First-principles data

1. protonolysis reaction BCl<sub>3</sub>(g) + HBr(g) → BBrCl<sub>2</sub>(g) + HCl(g): ωB97X-D3(BJ) entropy of activation at 298 K with respect to the free reactants (singlet channel, 1 bar standard state) -134.9 J/(mol K), ZPVE term in the enthalpy barrier for the singlet channel with respect to infinitely separated reactants -3.6 kJ mol⁻¹
2. LaCl<sub>3</sub> (10-10) surface, reaction La* + 3 Cl* + 3 Hacnac(g) → La vacancy + La(acnac)3(g) + 3 HCl(g) (acnac = 4-iminopent-2-en-2-olate) at a top La atom (originally bonded to 8 Cl), surface unit cell of 1.96 nm²: r2SCAN+rVV10 (remark: this method missed its lab check on which materials etch) energy of the overall reaction per atom removed 5.29 eV
3. γ-InSe (R3m) with 2 at.% of the In sublattice occupied by Cd (3.4×10^20 cm^-3), bulk van der Waals crystal, ordered neutral dopants on the site next to 3 Se and 1 In in the layer's upper half along z, lattice fixed at undoped-host r2SCAN+rVV10 values, 3m site, without spin-orbit coupling: LAK on r2SCAN+rVV10 geometries (remark: the same calculation in HSE06 missed its lab check; another form is close in energy, and other methods may prefer it) increase in the optical absorption threshold energy 0.431 eV, hole optical mass 0.515 mₑ, bare free-carrier plasmon energy 0.954 eV
4. amorphous indium gallium zinc oxide with an atomic ratio of In:Ga:Zn = 1:1:2, Zn atom (bonded to 5 O; 3.57 Å from the defect) at interstitial H (charge -1; as H on metal; nearest metals Zn at 1.8 Å, Zn at 1.8 Å, Zn at 2.5 Å, Zn at 2.7 Å and In at 3.0 Å): r2SCAN (remark: not checked against measurements; a learned potential made the glass; usually not the lowest form at this charge; without the cell's charged background, about 0.2 eV higher per unit of positive charge; with the core hole its sign may differ) initial-state ΔBE(Zn 1s) vs. the Zn mean in the defect-free film -0.10 eV, Zn 1s binding energy shift in the initial-state approximation, relative to the same atom without the defect -0.10 eV
5. reaction HfH(NH2)CpCl* → HfHCpCl* + NH2* on Hf/N-terminated HfN(100): harmonic transition-state theory on rev-vdW-DF2 (remark: this method missed its lab check on barriers) log10 of the rate constant of the forward reaction in s⁻¹ at 200 °C 3.9, log10 of the rate constant of the forward reaction in s⁻¹ at 300 °C 5.5, log10 of the rate constant of the forward reaction in s⁻¹ at 400 °C 6.6, log10 of the reverse reaction rate per site in s⁻¹ at unit coverages and 300 °C 11.4
6. gas-phase ion-pair formation e⁻ + V(NtBu)I3 → V(NtBu)I2⁺ + I⁻ + e⁻: B2GP-PLYP-D3(BJ)//ωB97X-D3(BJ) (remark: not checked against measurements) thermochemical threshold at 0 K 7.51 eV
7. saddle point for the gas-phase BBr<sub>3</sub> + HN(CH<sub>3</sub>)<sub>2</sub> → BBr<sub>2</sub>N(CH<sub>3</sub>)<sub>2</sub> + HBr protonolysis reaction, along the singlet reaction coordinate: ωB97X-D3(BJ) r_H–Br (forming bond) 1.85 Å, forming-bond H-Br Mayer BO 0.48
8. reaction Ru(MeCp)2* + H* → Ru(MeCp)* + MeCpH* on Ru(0001) precovered with 10.1 H per nm², 1.59 nm² cell, MeCpH: 1-methylcyclopentadiene: harmonic transition-state theory on RPBE//rev-vdW-DF2 (remark: the search may have missed a lower arrangement of the layer; the path may rise further; only an estimate, as no saddle converged; may be too fast, as any rise to the separated fragments isn't counted) log₁₀(k<sub>1</sub>/s⁻¹), forward step, per site with θ = 1 for each adsorbed reactant, T = 200 °C -2.2, log₁₀(k<sub>1</sub>/s⁻¹), forward step, per site with θ = 1 for each adsorbed reactant, T = 300 °C 0.4, log₁₀(k<sub>1</sub>/s⁻¹), forward step, per site with θ = 1 for each adsorbed reactant, T = 400 °C 2.2
9. the first intermediate in the aqueous cleavage of the Hf-N bond of Hf(NH2)3-NHHf(NH2)3 (a cluster model of a nitrogen-rich nitride of Hf) by H2O2 (keeping its O-O bond), 3 further explicit waters, etchant at 1 mol/L, a path on which the metal first binds the new group; at this point: with the bond whole and a new group other than water on the metal: ωB97M-V/SMD//B3LYP-D4 Wiberg index of the scissile Hf–N bond to the leaving group 0.51
10. diffusion of the pair of substitutional Ta and a vacancy on Al sites in bulk L12 Al3Sc: r2SCAN (remark: not checked against measurements) E<sub>m</sub> 1.56 eV
11. third saddle point along the reaction path for Zr–O bond rupture by HF in water-solvated Zr(OH)<sub>3</sub>-OZr(OH)<sub>3</sub> (cluster model for ZrO<sub>2</sub>), 2 further explicit waters, etchant at 1 mol/L, a path on which the metal first binds the new group; at this point: Zr-O breaks: ωB97M-V/SMD//B3LYP-D4 Wiberg index of the scissile Zr–O bond to the leaving group 0.04, q<sub>IAO</sub>(central Zr) 1.83 e, IAO charge on the leaving O -0.86 e
12. non-crystalline In-Ga oxide of metal composition In:Ga = 2:1, O atom (bonded to 1 In and 2 Ga; 2.78 Å from the defect) at an O vacancy holding two H (charge +2; as one H on metal and a hydroxyl; the missing O was bonded to 2 In and 2 Ga; nearest metals Ga at 1.9 Å, In at 2.2 Å, In at 2.3 Å, Ga at 3.3 Å and Ga at 3.5 Å): r2SCAN (remark: such values missed their lab check; a learned potential made the glass) ¹⁷O QCC (C_Q) 5.24 MHz, EFG asymmetry parameter η 0.50
13. interstitial O at the asymmetric 104° grain boundary (2 -3 5)/(-1 0 -1) in MnP-type NiSi, site ranked 19 of 156 from the most stable by a learned potential, 0.79 solute atoms per nm²: r2SCAN (remark: not checked against measurements; may depend on the cell's size) segregation energy (segregated site minus most favorable site in bulk NiSi) -1.20 eV
14. rock salt AlN with Be on 16.7% of the cation sites and Ge on 16.7% of the cation sites, stress-free, one quasi-random Al32Be8Ge8N48 cell: r2SCAN+rVV10 (remark: not checked against measurements) a-axis length 4.037 Å
15. B1-MgO/B1-ZnO (110) superlattice, 2 and 1 cation planes in turn, stress-free, space group Immm, pseudocubic axes a ≤ b: PBEsol (remark: the same calculation in PBEsol on the r2SCAN+rVV10 structure missed its lab check) optical dielectric constant along the a axis 3.75, electronic dielectric constant ε<sub>∞</sub> along b 3.75, optical dielectric constant along the c axis 3.88
16. single indium vacancy near the interface of fully strained In<sub>0.5</sub>Ga<sub>0.5</sub>As on (001)-oriented InP, interface 1, 6.7 Å into InP, 4×P coordination: HSE06 (remark: one site in one model; the defect moves or rebonds away from this site; not converged with the cell's size; this method missed its lab check) effective electron correlation energy, U_eff, of the defect in charge state 0 -0.06 eV, effective electron correlation energy, U_eff, of the defect in charge state -1 -0.43 eV, effective electron correlation energy, U_eff, of the defect in charge state -2 0.13 eV